Calculated properties

According to PET-OMat-S (machine-learned potential), NiCu5Pt4Ir4 (#1) has a bulk modulus B of 213 GPa.
At the HSE06+D3(BJ) level, BiTa4S7 (#12) (two dopants in close proximity) shows a density of states N(E) averaged over approximately E_F ± 0.4 eV of 0.416 states/eV per atom.
According to r2SCAN meta-GGA, Sc4AsS3 (#65) has a unit-cell edge length a of 7.478 Å, a b-axis length of 10.57 Å, a c-axis length of 3.740 Å, a volumetric mass density of 3.940 g/cm³, an average nearest-neighbor distance ⟨d_NN⟩ of 2.634 Å and a mean nearest-neighbour (NN) distance of sulfur for a coordination number of 6 of 2.638 Å.
According to DFT (PBEsol), a SnCu2Ca2(100) slab (#15) (film 14.1 angstroms in thickness) has a γ_surf of 0.93 J/m^2.
According to MS0, W3Se4STe (#8) (remark: doubtful: it includes the strain energy of another functional's geometry) has an energy relative to the composition-weighted average of W3Se5Te and W3S5Te in their Cm forms of 1.555 meV/atom.
According to r2SCAN+D4, a CdMgSSe(010) slab (#26) (film 14.4 angstroms in thickness) has an E_vac − E_CBM of 4.10 eV.
At the vdW-DF3-opt2 level, Y3CuAl3Ge2 (P31m) shows a density of states N(E) averaged over approximately E_F ± 0.4 eV of 0.420 states/eV per atom.
According to HSE06 hybrid DFT, a neutral Si-site vacancy (V(Si)) (next to 1 Ge, 1 Si and 2 Sn) in Sn3Ge3Si (#8) (42-site supercell) (remark: doubtful: a label or description may not fit the structure that was computed) has a density of states N(E) averaged over approximately E_F ± 0.4 eV of 0.154 states/eV per atom.
At the r2SCAN meta-GGA level, P at the N position (P(N)) (site 4 of 5) in Zr6HfC2N5 (#44) (site fraction 1/10) (remark: doubtful: two programs disagree under PBEsol) shows a substitution energy E_sub of 2.82 eV.
At the DFT (PBEsol) level, Cd2Zn2Ca4AsP3 (#6) (remark: doubtful) shows a directionally averaged hole effective mass (harmonic mean) of 0.753 m₀.
At the rVV10 level, AlInTe3 (#36) shows a heat of formation of -0.31 eV/atom.
According to r2SCAN meta-GGA, a (001)-oriented film of Ir6TiMg5 (approximately 13 Å thick, {110} in cubic notation, with indium replacing the outermost magnesium) has a WF of 4.29 eV.
At the rigid-ion Morse (force field) level, a Sr2PbO4-type manganese orthogermanate(010) slab (film 9.3 angstroms in thickness) (remark: not the ground state) shows a γ_surf of 1.61 J/m^2.
According to DFT (PBEsol), Al3In3N4As2 (#8) has a density of states N(E) averaged over approximately E_F ± 0.4 eV of 0.116 states/eV per atom.
At the r2SCAN+D3(BJ)-ATM level, an AlRu4Ti3(100) slab (#139) (film 10.7 angstroms in thickness) shows a γ_surf of 3.00 J/m^2.
According to rVV10, a neutral interstitial H atom (H(i)) in MoSnTe4 (#187) (24-site supercell) has a density of states N(E) averaged over approximately E_F ± 0.4 eV of 0.418 states/eV per atom.
According to rev-vdW-DF2, a NbTa10(001) slab (#12) (film 21.3 angstroms in thickness) (remark: doubtful: it includes the strain energy of another functional's geometry) has a γ_surf of 2.96 J/m^2.
According to LAK, a neutral N interstitial in HfNb2VN4 (P3m1) (32-atom cell) has a density of states N(E) averaged over approximately E_F ± 0.4 eV of 0.317 states/eV per atom.
At the PBEsol+DMFT level, Ni8P (#139) shows a maximum dynamically screened moment of a d shell in the paramagnetic state of 0.193 Bohr magnetons, a largest instantaneous d-shell magnetic moment of 1.029 Bohr magnetons and a QP mass enhancement of 1.826.
According to EV93, a (100)-oriented film of ZnSr2PAs (approximately 14 Å thick, indexed in the ordered unit cell, with N on the outermost P sites) has an E_vac − E_CBM of 1.70 eV.
According to HSE06 hybrid DFT, a Sn2Pb2SeTe3(010) slab (#12) (film 11.1 angstroms in thickness) has a calculated smallest direct gap of 0.393 eV.
At the HSE06 hybrid DFT level, the (110) surface of Y2PtAl (P4/mmm) (7.5 Å film) shows a WF of 3.61 eV.
According to PET-MAD-S 1.6 (machine-learned potential), NbMoN2 (P63/mmc) has a heat of formation of -0.92 eV/atom.
According to DFT (PBEsol), neutral Sb on the In site (Sb(In)) in BiIn2Ni6Sb (#187) (relative to the pure elements, supercell of 30 atoms) has an E_f of -0.36 eV.